1. LuAgSe2 in R-3m: hybrid DFT (HSE06) computed E_gap 2.53 eV
2. CuVF6 in P-1: DFT (r2SCAN) magnetization M 0.00 μB/atom
3. Ni5SnGeSi3 in Cmc21: DFT (r2SCAN) ρ 7.10 g cm⁻³, atomization energy per atom 4.79 eV atom⁻¹, total DOS at the Fermi energy 0.27 per eV per atom
4. CoTi2S4 in Fd-3m: DFT (r2SCAN) enthalpy of formation -1.31 eV atom⁻¹
5. Re2TcRh2 in R3m: DFT (r2SCAN) modulus of rigidity 168 GPa, Young's modulus (Y) 432 GPa
6. IrSeI in F-43m: DFT (r2SCAN) ρ 8.04 g cm⁻³, energy relative to competing phases 25 meV/atom, atomization energy per atom 3.92 eV atom⁻¹
7. GdGaAl in P6_3/mmc: DFT (r2SCAN) site magnetic moment (max.) 7.20 Bohr magnetons, magnetic polarization J 0.00 T, absolute DOS spin polarization at EF 0.0 %, energy change from FM to the most stable non-FM ordering -10 meV per magnetic atom
8. Ti3O in P-31c: DFT-PBE enthalpy of formation -1.40 eV atom⁻¹
9. Lu3AlO6 in R3: hybrid DFT (HSE06) computed min. direct gap 6.17 eV
10. Ca3CoO5 in P4/ncc: r²SCAN+U magnetization M 0.00 μB/atom
11. ordered GaSe0.5S0.5 in R3m: r²SCAN+D4 atomic volume 23.1 Å³ per atom
12. Ir3SBr7 in P3m1: vdW-DF3-opt2 ρ 7.26 g cm⁻³, energy relative to competing phases 36 meV/atom